## diamond cubic Si (space group Fd-3m), interstitial Mg, charge +1, spin 1/2, about Td symmetry, nucleus: Si with 4 Si at 2.36 Å, 7.09 Å from the atom with the most spin, mean of 4 alike
HSE results
remark: probably depends on the cell's size; sensitive to the k-mesh; rough, as it's sensitive to the k-mesh; the isotropic part lacks core polarization
smallest-magnitude principal value of the ²⁹Si hyperfine tensor: -8.27 MHz
intermediate-magnitude principal value of the ²⁹Si hyperfine tensor: -8.27 MHz
²⁹Si HF tensor principal value Aii (largest in magnitude): -8.47 MHz